Simulation summary

Within r2SCAN, Mg2HgZnTe4 in Pmm2 (+1.6% biaxial strain in the (100) plane, other dimensions held) is found to have a computed band gap of 1.26 eV. Within HSE06, manganese tantalate in C2/m is found to have a computed band gap of 3.75 eV. Within vdW-DF3-opt1, MgAu2Al in Cm is found to have a computed band gap of 0.00 eV. ordered Mg0.2Zn0.8Te in I-4 was studied in HSE06, where its computed band gap equals 2.53 eV. Within HSE06, BeZnTe2 in P-4m2 (+1.5% uniaxial strain along [001]) is found to have a computed band gap of 2.47 eV. RbKNaAs in F-43m (lattice fixed to that of RbKNaSb) was studied in PBE0, where its computed band gap equals 1.22 eV. CsCdTlCl6 in P312 was studied in r2SCAN, where its computed band gap equals 2.89 eV. Within HSE12s+SOC, YNbN2 in R-3m is found to have a computed band gap of 0.00 eV.